DFT results

According to r2SCAN shifted to the HSE06 gap, NaDy(SO4)2·H2O in P3121 has an index of refraction at 589 nm for light polarized perpendicular to the c-axis of 1.61 and a c-axis refractive index at 589 nm of 1.65.
According to r2SCAN+rVV10 shifted to the HSE06 gap, Rb3NaPa2Te6 in C2/m has a refractive index at 589 nm normal to the ab plane of 2.27, a refractive index for 589 nm light polarised parallel to the b-axis of 2.41 and a refractive index na at 589 nm of 2.41.
According to r2SCAN+rVV10 shifted to the HSE06 gap, K4VP2S9 in Pna21 has a refractive index na at 589 nm of 2.25, a refractive index for 589 nm light polarised parallel to the b-axis of 2.28 and a c-axis refractive index at 589 nm of 2.12.
At the r2SCAN+rVV10 shifted to the HSE06 gap level, Ag3Bi3TiSe8 in R-3m shows an index of refraction at 589 nm for light polarized perpendicular to the c-axis of 4.30 and a c-axis refractive index at 589 nm of 4.57.
At the r2SCAN shifted to the HSE06 gap level, Li2TlRhF6 in C2/c shows a refractive index n at 6° from [100] (λ = 589 nm) of 1.65, a refractive index for 589 nm light polarised parallel to the b-axis of 1.70 and a principal refractive index at 589 nm (axis nearly normal to the ab plane) of 1.73.
According to r2SCAN+rVV10 shifted to the HSE06 gap, Cm2Br5 in P21/m has a refractive index (589 nm, 34° from c) of 2.19, a refractive index n at 34° from [100] (λ = 589 nm) of 2.19 and a refractive index for 589 nm light polarised parallel to the b-axis of 2.85.
According to r2SCAN shifted to the HSE06 gap + SOC, CsPbBiCl6 in P312 has an index of refraction at 589 nm for light polarized perpendicular to the c-axis of 1.95 and a c-axis refractive index at 589 nm of 1.92.
At the r2SCAN+U shifted to the HSE06 gap level, Sr4Ti3VO12 in I4/mmm shows an index of refraction at 589 nm for light polarized perpendicular to the c-axis of 2.34 and a c-axis refractive index at 589 nm of 2.33.
According to r2SCAN shifted to the HSE06 gap, NaBiHgF6 in P3 has an index of refraction at 589 nm for light polarized perpendicular to the c-axis of 1.76 and a c-axis refractive index at 589 nm of 1.77.
At the r2SCAN+rVV10 shifted to the HSE06 gap level, HgUO4 in Cmmm shows a refractive index na at 589 nm of 2.12, a refractive index for 589 nm light polarised parallel to the b-axis of 2.22 and a c-axis refractive index at 589 nm of 2.20.
At the r2SCAN+rVV10 shifted to the HSE06 gap level, NaHoCl4 in P2/c shows a refractive index n at 38° from [100] (λ = 589 nm) of 1.71, a refractive index for 589 nm light polarised parallel to the b-axis of 1.73 and a refractive index (589 nm, 39° from c) of 1.74.
At the r2SCAN+rVV10 shifted to the HSE06 gap level, Hg4AsI5 in Cmce shows a refractive index na at 589 nm of 2.83, a refractive index for 589 nm light polarised parallel to the b-axis of 2.86 and a c-axis refractive index at 589 nm of 3.00.
At the r2SCAN+U shifted to the HSE06 gap level, Cr5O2(PO4)2 in P-1 shows a refractive index (589 nm, 33° from c) of 1.85, a refractive index n at 42° from [100] (λ = 589 nm) of 1.86 and a refractive index at 589 nm in a direction 12° from the b axis of 1.91.
At the r2SCAN shifted to the HSE06 gap level, RbLuP2O7 in P21/c shows a refractive index n at 16° from [100] (λ = 589 nm) of 1.58, a refractive index for 589 nm light polarised parallel to the b-axis of 1.59 and a refractive index (589 nm, 31° from c) of 1.60.
According to r2SCAN+rVV10 shifted to the HSE06 gap, Fr4PuO5 in I4 has an index of refraction at 589 nm for light polarized perpendicular to the c-axis of 1.98 and a c-axis refractive index at 589 nm of 1.90.
According to r2SCAN shifted to the HSE06 gap, RbH2AsO3Se in Cm has a refractive index n at 32° from [100] (λ = 589 nm) of 1.72, a refractive index for 589 nm light polarised parallel to the b-axis of 1.72 and a refractive index (589 nm, 14° from c) of 1.95.